crystal; case; theory; remark; C_Q(¹⁷O) [MHz]; EFG asymmetry parameter η
a-InGaZnO₄ obtained at a quenching rate of 3 K ps⁻¹; "O atom (neighbours Ga at 1.81 Å (which has 4 O), Zn at 1.90 Å (4 O), In at 2.08 Å (4 O); 2.91 Å from the defect) at interstitial H (charge -1; as H on metal; nearest metals In at 1.8 Å, Ga at 2.7 Å, Zn at 2.9 Å, Ga at 2.9 Å and In at 2.9 Å)"; r²SCAN; "such values missed their lab check; a learned potential made the glass; usually not the lowest form at this charge; includes a lasting rearrangement of the glass"; 4.81; 0.69